Simulation summary

| Formula | Symmetry | Method | Remark | Result |
|---|---|---|---|---|
| orthorhombic ordered In0.5Al0.5As0.25Sb0.75 | #25 | rev-vdW-DF2 | doubtful: the gap is so narrow that the bands may be inverted | direction-averaged hole mass mh (harmonic mean) 0.056 m_e |
| Nb2VAl3 | C2/m | r²SCAN | doubtful: the cell and its end members may not have kept one structure | formation energy referenced to the Cmmm phases of VAl and NbAl 5.350 meV atom⁻¹ |
| tetragonal ordered Mg0.5Zn0.5GeP2 | #82 | PET-OMat-S (machine-learned potential) | - | bulk elastic modulus 68 GPa |
| trigonal ordered Mg0.375Hg0.125Zn0.5S | #156 | vdW-DF3-opt1 | - | calculated Eg 1.03 eV |